Computed values

Task: estimate the HSE06 result for Al2PAs (R-3m) (remark: doubtful: it includes the strain energy of another functional's geometry).
Answer: ΔH_f -0.3 eV per atom

Q: What does PBEsol give for FeCo₂Ni₄ (Cm)?
A: The magnetic moment is 1.2 μB/atom.

Q: What does PBEsol give for Ca₂Au₃Zn₆ (P6̄2m)?
A: The lowest zone-centre optic mode frequency (negative when imaginary) is 57.69 cm⁻¹.

Task: estimate the LDA result for the neutral point defect Vac_C in Ti₂VC (P6₃/mmc) (pure-element reservoirs, 32-atom supercell) (remark: doubtful: it includes the strain energy of another functional's geometry).
Answer: ΔE_f 1.9 eV

Q: What does BEEF-vdW give for the neutral point defect Fe_Pd in VFePtPd (I4̄m2) (pure-element reservoirs, 32-atom supercell) (remark: doubtful: it includes the strain energy of another functional's geometry)?
A: The ΔE_f is 0.0 eV.

Task: estimate the LDA result for hafnium disulfide (HfS₂) (R3̄m).
Answer: computed direct gap E_g,dir 1.804 eV

Task: estimate the r2SCAN+D3(BJ)-ATM result for SrZnC₂O₆ (R3̄).
Answer: total (electronic + ionic) dielectric constant 12

Task: estimate the r2SCAN+D3(BJ) result for the point defect Ba_Na in sodium hexafluorobismuthate (NaBiF₆) (R3̄) (1 out of 4).
Answer: ΔE_sub -3.7 eV

Task: estimate the HSE06 result for the point defect Sb_P (next to 3 Al and 1 In) in InAl₃P₃As (Amm2) (1 out of 12).
Answer: computed largest E_g near the Fermi energy 1.628 eV and computed electronic gap between occupied and empty levels 1.628 eV

Q: What does HSE06 give for a (110)-oriented surface of Fe₂AlSi (P4/mmm) (3.9 Å slab)?
A: The density of states within about 0.2 eV of the Fermi energy is 0.354 states/eV per atom and the highest spin moment of any atom is 2.941 Bohr magnetons.

Task: estimate the PBEsol result for the (10-10) surface of Ta2Fe3Ga (P63/mmc) (8.3 Å film).
Answer: work function φ 4.5 eV

Task: estimate the HSE06 result for the neutral point defect V_Cr in CuZnCr₄S₈ (I4̄m2) (pure-element reservoirs, 28-atom supercell) (remark: doubtful: it includes the strain energy of another functional's geometry).
Answer: ΔE_f 5.9 eV

Q: What does SG4 give for RuOsTe₄ (P2/m)?
A: The m_e* is 0.68 m₀.

Task: estimate the HISS result for B substituting for N (next to 3 Mo and 3 Ru) in TiMo2RuN4 (P-3m1) (1 in 16).
Answer: density of states within about 0.4 eV of the Fermi energy 0.287 states/eV per atom

Task: estimate the PBEsol result for a neutral Mg vacancy (4-fold site) in RbMg4Sb3 (R-3m) (32-atom cell, from the pure elements).
Answer: ΔE_f 1.8 eV

Task: estimate the r2SCAN result for a (111)-oriented surface of AuGa₂ (Fm3̄m) (10.5 Å slab).
Answer: surface energy per unit area 0.8 J/m^2

Task: estimate the rev-vdW-DF2 result for MgCdPt₄Ga₂ (Cmmm).
Answer: ΔH_f -0.6 eV per atom

Q: What does HSE06 give for Mg₃MoN₄ (Pmn2₁)?
A: The computed largest E_g near the Fermi energy is 4.259 eV and the computed electronic gap between occupied and empty levels is 4.259 eV.

Q: What does LAK give for VSn₂PtS₇Te (Cm)?
A: The magnetic moment is 0.1 μB/atom.

Q: What does SCAN+rVV10 give for Co₂NiCu₃ (P3m1)?
A: The magnetic moment is 0.7 μB/atom.

Q: What does r2SCAN give for the neutral point defect Al_Co in CoAl₂ (P4/mmm) (24-atom supercell)?
A: The density of states within about 0.4 eV of the Fermi energy is 0.449 states/eV per atom.

Task: estimate the PBEsol result for a (010)-oriented surface of BiGaSe₃ (P2₁/m) (7.8 Å slab).
Answer: average nearest-neighbor distance ⟨d_NN⟩ 2.498 angstrom, film thickness t from the outermost nuclear positions 6.757 angstrom and shortest nearest-neighbor distance 2.315 angstrom

Q: What does PBEsol give for Nb5WC2N4 (Imm2)?
A: The density of states within about 0.4 eV of the Fermi energy is 0.314 states/eV per atom.

Q: What does r2SCAN+D3(BJ) give for the point defect Br_S in LaAuSTe (Pbcm) (1 out of 8)?
A: The ΔE_sub is 0.7 eV.